First-principles data

| Crystal | Symmetry | System | Theory | Strain normal to the (001) plane [%] |
|---|---|---|---|---|
| strontium zirconium titanium oxide Sr2ZrTiO6 | P4/mcc | +3% (001) biaxial strain | GGA-PBEsol | -1.611 |
| tetragonal γ-lithium aluminium oxide | - | +0.5% (001) biaxial strain | GGA-PBEsol | -0.408 |
| BaCu3Ga4 | P4/mmm | +1.5% biaxial strain in the (001) plane | GGA-PBE | -1.329 |
| BaPbZr2O6 | P4/mmm | -0.5% biaxial strain in the (001) plane | GGA-PBE | 0.292 |
| intermetallic Ni3Al2 | P4/mmm | +2.25% (001) biaxial strain | GGA-PBEsol | -2.607 |
| chromium(III) nitride | I4/mmm | -0.5% (001) biaxial strain | GGA-PBEsol | 0.140 |
| barium zirconium titanium oxide Ba3ZrTi2O9 | P4mm | -2.4% (001) biaxial strain | GGA-PBEsol | 3.746 |
| Pt2Ni2GeSi3 | P4mm | +1% biaxial strain in the (001) plane | GGA-PBE | -0.693 |
| HfCoGa5 | P4/mmm | +0.5% biaxial strain in the (001) plane | GGA-PBE | -0.359 |
| hafnium zirconium niobium nitride HfZrNbN3 | Imm2 | -0.8% (001) biaxial strain | GGA-PBE | 0.704 |
| MnFeCo2Pt2Ni2 | P4/mmm | -1.2% (001) biaxial strain | GGA-PBE | 1.607 |
| ordered Mg0.5Zn0.5O | P-4m2 | -3% (001) biaxial strain | LDA | 4.640 |
| Al2AsSb | P-4m2 | -1% biaxial strain in the (001) plane | GGA-PBE | 0.934 |
| barium strontium hafnium oxide BaSrHf2O6 | P4/mmm | +2% (001) biaxial strain | GGA-PBE | -0.857 |
| intermetallic Ti3MoRuCo | P4mm | +1% (001) biaxial strain | GGA-PBE | -0.673 |
| hafnium titanium vanadium nitride HfTiVN3 | I4mm | +0.5% (001) biaxial strain | GGA-PBEsol | -0.237 |